DFT results

Task: estimate the BEEF-vdW result for Nb$_{3}$Ru in Fm$\bar{3}$m.
Answer: net moment 0.00 μB per atom

Task: estimate the r²SCAN+rVV10 result for OsTeSe in P2$_{1}$3.
Answer: net moment 0.00 μB per atom

Q: What does r2SCAN meta-GGA give for Nb$_{11}$Pd in P4/mmm?
A: The net moment is 0.00 μB per atom.

Q: What does r2SCAN meta-GGA give for Ag$_{6}$GaGe in P$\bar{6}$m2?
A: The net moment is 0.00 μB per atom.

Task: estimate the optB86b-vdW result for BSF in P$\bar{3}$m1.
Answer: net moment 0.00 μB per atom

Q: What does r2SCAN meta-GGA give for Lu$_{2}$Mg$_{3}$O$_{6}$ in Cmc2$_{1}$?
A: The net moment is 0.00 μB per atom.

Q: What does r2SCAN meta-GGA give for Mg$_{2}$Pt$_{3}$O$_{8}$ in P4$_{3}$32?
A: The net moment is 0.00 μB per atom.

Task: estimate the r2SCAN meta-GGA result for CuNi$_{40}$IrTe$_{32}$ in Pm (remark: the magnetic order is undecided).
Answer: net moment 0.07 μB per atom

Q: What does r²SCAN+rVV10 give for KGdAc$_{2}$O$_{4}$I$_{2}$ in P4/mmm (remark: the magnetic order is undecided)?
A: The net moment is 0.70 μB per atom.

Q: What does r²SCAN+rVV10 give for Hg$_{10}$TiGe$_{4}$Te$_{20}$ in I$\bar{4}$?
A: The net moment is 0.00 μB per atom.

Task: estimate the r2SCAN meta-GGA result for MnAlSi in I4mm.
Answer: net moment 0.00 μB per atom

Q: What does r2SCAN meta-GGA give for Na$_{2}$CaSiO$_{4}$ in P2$_{1}$3?
A: The net moment is 0.00 μB per atom.

Task: estimate the r2SCAN meta-GGA result for BaIr$_{4}$Bi$_{12}$ in Im$\bar{3}$.
Answer: net moment 0.00 μB per atom

Q: What does r²SCAN+U give for Ca16NdCu31O64 in P-1 (remark: 4f moments left out)?
A: The net moment is 0.00 μB per atom.

Q: What does r²SCAN+U give for Sr$_{3}$V$_{2}$O$_{8}$ in R$\bar{3}$m?
A: The net moment is 0.00 μB per atom.

Q: What does r²SCAN+rVV10 give for GdCu$_{16}$Cd$_{8}$Sn$_{7}$Te$_{23}$S$_{8}$I in P1 (remark: the magnetic order is undecided)?
A: The net moment is 0.11 μB per atom.

Q: What does r2SCAN meta-GGA give for NaCaBiWO$_{6}$ in R3?
A: The net moment is 0.00 μB per atom.

Task: estimate the r2SCAN meta-GGA result for LiYMo$_{6}$Se$_{8}$ in P1.
Answer: net moment 0.00 μB per atom

Task: estimate the r2SCAN meta-GGA result for IrPt7Si2 in Pmm2.
Answer: net moment 0.00 μB per atom

Task: estimate the r2SCAN meta-GGA result for TaZn2Ga in I4/mmm.
Answer: net moment 0.00 μB per atom

Q: What does r2SCAN meta-GGA give for RuTa$_{4}$N$_{3}$ in P$\bar{6}$m2 (remark: the magnetic order is undecided)?
A: The net moment is 0.00 μB per atom.

Q: What does r2SCAN meta-GGA give for La$_{3}$Cu$_{3}$As$_{4}$ in I$\bar{4}$3d?
A: The net moment is 0.00 μB per atom.

Q: What does r²SCAN0 give for BaPd7ClF15 in R3?
A: The net moment is 0.08 μB per atom.

Task: estimate the r²SCAN+rVV10 result for NdCoSi in P2$_{1}$3 (remark: 4f moments left out).
Answer: net moment 0.00 μB per atom